Simulation summary

rhombohedral C3 Si1 [R3m], point defect V$_{\mathrm{C}}$[0] (next to 3 C and 1 Si), -0.75% biaxial strain in the (0001) plane (cubic {111}), 28-atom supercell, Si-rich conditions
functional: PBE+D3
remark: doubtful: it includes the strain energy of another functional's geometry
E$_{form}$: 3.24 eV

rhombohedral ordered In$_{0.5}$Al$_{0.5}$N [R$\bar{3}$m], point defect V$_{\mathrm{In}}$[0], 28-atom cell, chemical potentials of the pure elements
functional: DFT-PBEsol
E$_{form}$: 3.35 eV